Computed values

LC-ωPBE-D3(BJ)/SMD//B3LYP-D4 predicts that the Si–H bond-breaking reaction of the model silicon cluster Si(SiH3)3-H with OH⁻ in water (2 additional explicit water molecules, 1 M etchant, associative mechanism) (remark: this method missed its lab check; in ωB97M-V/SMD it lies below a neighboring minimum, so is no barrier from that side) has a Gibbs energy of the third transition state relative to the separated reactants (H transfer, 25 °C) of 54.1 kJ/mol.